Calculated properties

| Formula | Case | Method | Remark | Quadrupole coupling C_Q of ¹¹⁵In [MHz] | Field-gradient asymmetry η |
|---|---|---|---|---|---|
| a-InGaZnO4 at a low density of 4.75 g/cm³ | In atom (bonded to 5 O; 2.64 Å from the defect) at interstitial H (charge +1; as a hydroxyl; nearest metals Zn at 2.3 Å, Zn at 2.4 Å, In at 2.6 Å, Zn at 2.7 Å and Ga at 2.9 Å) | r2SCAN | such values missed their lab check, which had only other elements; a learned potential made the glass | 268 | 0.30 |